Simulation summary

Formula  System  Functional  Quadrupole coupling constant C$_{Q}$(²⁷Al) [MHz]  ∫(ρ↑ − ρ↓) dV over the atom's Voronoi cell [electrons]
wurtzite aluminum nitride  complex formed by Zn substituting for Al and Zr substituting for Al, charge -1, spin 1/2, about Cs symmetry, nucleus: Al with 4 N at 1.87 to 1.88 Å, 2.95 Å from the atom with the most spin, mean of 2 alike  PBEsol on HSE06 geometries  2.64  0.021
corundum (aluminium oxide)  Ru substituting for Al, charge 0, spin 1/2, about C3 symmetry, nucleus: Al with 6 O at 1.84 to 2.02 Å, 2.67 Å from the atom with the most spin  r²SCAN on HSE06 geometries  3.96  0.002